DFT results

HSE06 on r2SCAN geometries run on GaAlAs2 (P-4m2) with Se on 3.12% of the As sites (6.8×10²⁰ cm⁻³), ordered alloy, periodic array of neutral dopants, at the undoped r2SCAN lattice, no spin-orbit coupling (remark: this method missed its lab check; the sampled k-points may miss some valleys) finished: blue shift of the absorption edge of the undoped host at the same electron concentration in jellium = 0.335 eV, optical effective mass for the same electron doping modelled by a uniform neutralising background instead of dopants = 0.323 mₑ, bare plasma energy of the jellium-doped host at the same electron density = 1.71 eV
r2SCAN run on GaSb (space group F-43m) doped with Te to 1.1×10²¹ cm⁻³ (6.25% substitution of Sb), periodic doping, neutral charge state, lattice vectors held at pristine r2SCAN+rVV10 values, SOC off (remark: the same calculation in HSE06 missed its lab check) finished: Burstein–Moss shift of the undoped host at the same electron concentration in the rigid-band approximation = 0.712 eV, optical mass for the same number of electrons added to the frozen bands of the undoped host = 0.204 mₑ, unscreened intraband plasma energy ħω_p of the dopant-free host with the Fermi level rigidly shifted to the same electron density = 2.72 eV